Computed values

Compound, Space group, Method, E_form [eV per atom]
Ca2NH, P-3m1, GGA-PBEsol, -0.79
Ti2NbN3, P-3m1, PET-MAD-S 1.6 (machine-learned potential), -1.71